Computed values

Calculations on CrMnPt6 (P4/mmm) with DFT-LDA yield an electronic density of states near the Fermi level (within about 0.2 eV) of 1.140 states/eV per atom, a spin polarization P close to the Fermi level of 50.76 % and a largest local magnetic moment (spin contribution) of 3.515 μB.
Calculations on Rb₂CuAgHfTe₄ (#21) (at p = 1 GPa) with N12 yield a theoretical minimum vertical band gap of 1.654 eV.
Calculations on Mg₂Ru₃O₈ (#12) with DFT-LDA yield a total magnetic moment per atom of 0.1 Bohr magnetons per atom.
With AM05, we obtain for MgNbRh2 (Fm-3m) an electronic density of states near the Fermi level (within about 0.2 eV) of 0.804 states/eV per atom and a ⟨vF⟩ of 2.786 10⁵ m/s.
Calculations on Rb₂TiWN₄ (#82) with r2SCAN+SOC yield a me* of 0.58 m_0.
Calculations on HfCd (#129) with SevenNet-l3i5 (machine-learned potential) yield a formation enthalpy of -0.1 eV atom⁻¹.
Calculations on TaW₂ReS₈ (#8) (+2% strain along [001], no Poisson relaxation) with r2SCAN+D3(BJ) yield a mean nearest-neighbour distance of 2.410 angstrom, a smallest first-neighbour distance of sulfur of 2.395 angstrom and a d_max from S to its first coordination shell of 2.458 angstrom.
Calculations on AuGa (#11) with DFT-LDA (remark: doubtful) yield a ⟨vF⟩ of 9.268 10⁵ m/s.
With GGA-PBEsol, we obtain for Mg₃MnO₄ (#47) a formation enthalpy of -2.4 eV atom⁻¹.
With MACE-MPA-0 (machine-learned potential), we obtain for HfZr₂CrC₄ (#1) (P1 ordering) a B0 of 212 GPa.
With PET-OMAD-S+D3(BJ) (machine-learned potential), we obtain for K₃BiAs₆Se₁₂ (#147) (under uniaxial strain of +1% in the [11̄00] direction) an atomic volume of 25 Å3/atom.
With HSE06+D3, we obtain for AlAsSiS (#156) (ε_biax = -1% in the (0001) plane) a theoretical minimum vertical band gap of 2.903 eV, a hole eff. mass (directional harmonic avg.) of 0.560 m_0, a median ħω of optical transitions of 5.916 eV, a total energy per atom referenced to zero strain of 2.274 meV/atom and an average in-plane normal stress (+ tensile, − compressive) of -1.604 GPa.
With optPBE-vdW, we obtain for In₂Ga₂PSb₃ (#156) (ε_biax = -0.8% in the (0001) plane) a theoretical energy gap of 0.0 eV.
Calculations on FeIn₄ (#229) (parallel spin configuration) with GGA-PBEsol yield an atomic volume of 23 Å3/atom.
Calculations on V3Fe4 (I4/mmm) (+2% biaxial strain in the (001) plane) with r2SCAN meta-GGA (remark: doubtful) yield an electronic density of states near the Fermi level (within about 0.2 eV) of 0.467 states/eV per atom, a spin polarization P close to the Fermi level of -7.15 % and a largest local magnetic moment (spin contribution) of 2.472 μB.
Calculations on Sn₆Pb₂TeSe₇ (#139) with GGA-PBEsol yield an atomic volume of 28 Å3/atom.
With r2SCAN meta-GGA, we obtain for Zr₃Au₃Zn₃Al₂Ga (#2) a theoretical energy gap of 0.0 eV.
With MACE-MPA-0 (machine-learned potential), we obtain for AgAlGeO4 (C2) a modulus of rigidity (Hill average) of 25.99 GPa, a Young's modulus E in the Hill approximation of 68.24 GPa, a max. Γ phonon freq. (computed cell) of 863.9 cm^-1, a total energy with respect to the I4̄ configuration with 100% unlike-atom pairs of 16.04 meV/atom, a Poisson's ratio (Voigt–Reuss–Hill average) of 0.313 and a vL (polycrystal) of 4.721 km s⁻¹.
Calculations on LaIn2 (P6/mmm) with LDA (VWN) yield an electronic density of states near the Fermi level (within about 0.2 eV) of 0.663 states/eV per atom and a ⟨vF⟩ of 4.508 10⁵ m/s.
With DD-r2SCANH, we obtain for AgGa₂S₃Br (#8) (constrained to the AgGa₂S₃I lattice) a theoretical energy gap of 2.9 eV.
With SevenNet-l3i5 (machine-learned potential), we obtain for copper(II) hexafluorozirconate (CuZrF₆) (#87) (remark: without LO-TO splitting) a maximum zone-center phonon frequency (no LO-TO splitting) of 646 cm^-1.
With r2SCAN meta-GGA, we obtain for Ga₄Al₂N₅Sb (#8) a mean bond length between the Sb site and its 4 nearest neighbours of 2.604 angstrom.
With HSE06 hybrid DFT, we obtain for AgAl₂S₄ (#111) an electronic density of states near the Fermi level (within about 0.2 eV) of 0.507 states/eV per atom, a modulus of rigidity (Hill average) of 14.10 GPa, a Young's modulus E in the Hill approximation of 38.05 GPa, a C11 of 61.10 GPa, a C12 of 49.54 GPa and a C13 of 26.57 GPa.
With r2SCAN meta-GGA, we obtain for Cd₃SnSi₂O₈ (#12) a threshold energy for strong absorption (10 per micrometer) of 2.316 eV, a reflectance at 589 nm of 17.89 %, a real refractive index (589 nm) of 2.466, a 589 nm extinction coefficient of 0.016, a real refractive index (193 nm) of 1.739 and a 193 nm extinction coefficient of 0.828.